DFT results

ωB97M-V//ωB97X-D3(BJ) predicts that gaseous ScCp2Br (name: bromobis(cyclopentadienyl)scandium) has a Sc 3d share of the extra electron's orbital in the relaxed anion of 64 %, a C 2p share of the extra electron's orbital in the relaxed anion of 11 %, a Sc 4s share of the extra electron's orbital in the relaxed anion of 11 %, a share of the extra electron's orbital in the relaxed anion that lies outside the free atoms' occupied shells of 14 % and a root-mean-square radius of the extra electron's orbital in the relaxed anion of 1.7 Å.